Computed values

the reaction PdO(OH)(g) + e⁻ → PdO⁺(g) + OH⁻(g) + e⁻ was studied in ωB97M-V//ωB97X-D3(BJ) (remark: not checked against measurements), where its thermochemical threshold energy at 0 K equals 9.72 eV. Within rev-vdW-DF2, CoCp(CO) adsorbed on Co/Si-terminated CoSi(100) (remark: this method missed its lab check; some starts fell apart, so it may be short-lived) is found to have a formation energy (against Co(s), CH4(g), H2O(g) and H2(g)) of 5.59 eV. the Σ73 (981)[-111] symmetric tilt grain boundary in fcc Al was studied in PBEsol + Landauer transport (remark: the same calculation in r2SCAN missed its lab check; a lower structure may exist; may depend on the cell's size), where its specific resistance equals 0.209 fΩ m², its mean electron reflection probability equals 23.3 % and its Landauer conductance per area equals 1.114 ×10¹⁵ S/m². Within r²SCAN-D4//ωB97X-D3(BJ), the gas-phase dissociation GeH2(NCMe) → GeH2 + MeCN (NCMe: acetonitrile) (remark: not checked against measurements) is found to have a bond dissociation energy at 0 K of 0.82 eV. the wet-etch step in which aqueous OH⁻ breaks the Si-Ge bond of the SiGe cluster model SiH2(GeH3)-GeH3 (associative attack at 1 molar etchant, with 3 more water molecules included explicitly) was studied in B3LYP-D4/C-PCM (remark: this method missed its lab check; ωB97M-V's barriers for Ge and SiGe are far above those from measured etch rates), where its Gibbs energy rise at 25 °C (between the two points that set ωB97M-V's barrier) equals 64.2 kJ/mol. InCp adsorbed on bare Cu(111) (molecular adsorbate, areal density 1.14 nm⁻²) was studied in r²SCAN+rVV10, where its shortest bond from adsorbate In to surface Cu equals 2.61 Å, its largest change in In-C bond length on adsorption equals -0.191 Å and its largest change in C-C bond length on adsorption equals 0.015 Å. Within ωB97M-V//PBE0-D3(BJ), the gas-phase reaction Ti(NH2)4 → Ti(NH2)3 + NH2 (remark: not checked against measurements) is found to have a bond dissociation enthalpy at 298 K of 345.2 kJ/mol, a Gibbs energy of reaction at 298 K and 1 bar of 297 kJ/mol, a Gibbs energy of reaction at 500 K and 1 bar of 264 kJ/mol and a Gibbs energy of reaction at 700 K and 1 bar of 232 kJ/mol. Within r²SCAN+rVV10, the reaction N (adatom) + Ge (top layer) → N (top layer) + Ge (adatom) (incorporation of an adatom) on bare germanium (001) wafer surface, 2×1 reconstructed (slab model with a 2.56 nm² lateral cell) (remark: not checked against measurements; includes a rearrangement of the surface) is found to have an incorporation energy (negative if favourable) of -0.13 eV. An O atom (neighbours Zn at 1.79 Å (which has 3 O), Ga at 1.87 Å (4 O), In at 2.39 Å (6 O); 3.52 Å from the defect) at an O vacancy (charge +1; the missing O was bonded to 1 In, 1 Ga and 2 Zn; nearest metals Zn at 2.1 Å, Ga at 2.2 Å, In at 2.4 Å, Zn at 2.9 Å and Zn at 2.9 Å) in a-InGaZnO4 at a low density of 4.75 g/cm³ was studied in LAK on r²SCAN geometries (remark: a learned potential made the glass; this form is never the stable one in HSE06), where its net s spin on the atom (in its PAW sphere) equals 0.003 electrons and its net p spin on the atom (in its PAW sphere) equals 0.046 electrons. Sn–O bond cleavage by HF in the tin silicate cluster model Sn(OH)3-OSi(OH)3 in aqueous solution (plus 3 explicit H2O, etchant conc. 1 M, route beginning with attachment of the incoming group to the metal) was studied in PBE0-D3(BJ)/SMD//B3LYP-D4 (remark: this method missed its lab check; the metal has fewer neighbors than in many solids, so may react far more easily than its film; the metal may hold too few waters; ωB97M-V's barriers on metals are below measured ones; forms with a further bridge, which can be much lower, were left out), where its Gibbs energy barrier at 25 °C (largest rise from the reactants or any minimum reached first, even off the path) equals 43.6 kJ/mol and its log10 of the Eyring rate per bond in s⁻¹ (25 °C, 1 mol/L of etchant) equals 5.2. Within LC-ωPBE-D3(BJ)/SMD//B3LYP-D4, the aqueous cleavage of the Si-O bond of Si(CH3)(OH)2-OSiH3 (a cluster model of a low-k organosilicate) by water (helped by NH4⁺) (explicit solvation by 3 further H2O, 1 mol dm⁻³ etchant, associative mechanism as an alternative to the lowest route found) (remark: this method missed its lab check) is found to have a Gibbs energy barrier at 25 °C (largest rise from the reactants or any minimum reached first) of 122.3 kJ/mol. fluorine-doped P6₃mc ZnO with 2.08% substitution on the oxygen sublattice (8.8×10²⁰ dopant atoms/cm³) (without spin-orbit coupling, periodic arrangement of neutral dopant atoms, undoped bulk r2SCAN cell dimensions) was studied in DFT (r2SCAN) (remark: not checked against measurements), where its Fermi level above the conduction band edge equals 1.052 eV. Within DFT (r2SCAN), amorphous indium gallium zinc oxide (In:Ga:Zn = 5:1:3 in atomic ratio) with interstitial oxygen (at a site where it rests at charge 0 as a peroxide ion, with O bonded to Zn at 2.02 Å, Zn at 2.10 Å, In at 2.23 Å, and O bonded to Zn at 2.00 Å, In at 2.31 Å) (remark: a learned potential made the glass; not checked against measurements, and a related check on crystals missed; one site in one model) is found to have a transition level above valence band (0/-2) of 0.37 eV. the gas-phase reaction HfCp2Cl2 + Si(O)(OSiH3)2 → Hf(OSiCl(OSiH3)2)Cp2Cl (second reactant: a molecular model of a silanone, which is an Si=O; surface modeled: silica) was studied in ωB97X-D3(BJ), where its Hf-Cl distance (broken bond, in the product) equals 4.61 Å, its Hf-Cl Mayer bond order (broken bond, in the product) equals 0.00, its Hf-O distance (new bond in the product) equals 1.99 Å, its Hf-O Mayer bond order (new bond in the product) equals 0.86, its Si-Cl distance (new bond in the product) equals 2.05 Å and its Si-Cl Mayer bond order (new bond in the product) equals 1.19. a free-standing (100) film of 6 cation layers cut from polar orthorhombic (Pca21) HfO2 (polar axis c, at +3% biaxial strain, bare) was studied in r²SCAN+rVV10 (remark: not checked against measurements; it may have no barrier to the lower form; only metastable), where its effective coordination number in cation layer 1 (counted from the surface, mean of both faces) equals 4.9, its effective coordination number in cation layer 2 (counted from the surface, mean of both faces) equals 5.9 and its effective coordination number in cation layer 3 (counted from the surface, mean of both faces) equals 6.1. Within r²SCAN with HSE06 band edges, B on the Cd site in cubic CdS in F-43m (remark: a further charge may be stable; this method missed its lab check) is found to have a highest stable charge of 1 e and a lowest stable charge of 0.00 e.